First-principles data

DFT-PBEsol run on hexagonal CaPtAl (#189) finished: DOS near EF (about ±0.2 eV) = 0.472 states/eV per atom, G_VRH = 33.63 GPa, VRH-averaged elastic modulus E = 90.10 GPa, stiffness matrix element C11 = 124.6 GPa, stiffness matrix element C12 = 76.15 GPa, stiffness matrix element C13 = 74.60 GPa
SOGGA run on BaMn2Ge2 (I4/mmm), (100) surface, 8.1 Å film finished: DOS near EF (about ±0.2 eV) = 0.615 states/eV per atom, spin polarization near the Fermi level = -20.43 %, maximum local spin moment = 2.755 μ_B
EV93 run on tetragonal Co2Pt3Cu (#123) finished: DOS near EF (about ±0.2 eV) = 0.777 states/eV per atom, spin polarization near the Fermi level = -53.96 %, maximum local spin moment = 1.983 μ_B
HSEsol+SOC run on trigonal WMoCr(11-20) (#156), 4.3 Å thick (remark: doubtful) finished: DOS near EF (about ±0.2 eV) = 0.761 states/eV per atom
DFT (LDA) run on Ti2Mo3 (R-3m), (11-20) surface, 8.8 Å film finished: DOS near EF (about ±0.2 eV) = 1.012 states/eV per atom
HSE12s run on trigonal PdNiIn3(11-20) (#164), 4.4 Å thick (remark: doubtful) finished: DOS near EF (about ±0.2 eV) = 0.397 states/eV per atom
DFT-HSE06 run on tetragonal MgLa2Al(110) (#123), 10.7 Å thick (remark: doubtful: the cells may differ in a second way, such as a distortion that only some of them made, so their differences needn't come from the stated change) finished: DOS near EF (about ±0.2 eV) = 0.930 states/eV per atom
r²SCAN+SOC run on Y2Sb (P4/nmm), (100) surface, 4.4 Å film (remark: doubtful) finished: DOS near EF (about ±0.2 eV) = 1.169 states/eV per atom
r²SCAN+rVV10 run on cubic SrMgLaIn(110) (#216), 14.0 Å thick finished: DOS near EF (about ±0.2 eV) = 0.599 states/eV per atom
DFT-HSE06 run on Sc2FePt, (110) film, about 11 Å thick, with Co for the outermost Fe finished: DOS near EF (about ±0.2 eV) = 0.450 states/eV per atom
DFT-PBEsol run on ScPtSn (F-43m), (110) surface, 6.7 Å film finished: DOS near EF (about ±0.2 eV) = 0.925 states/eV per atom
BEEF-vdW run on cubic La2NiGa6(111) (#225), 20.4 Å thick finished: DOS near EF (about ±0.2 eV) = 0.449 states/eV per atom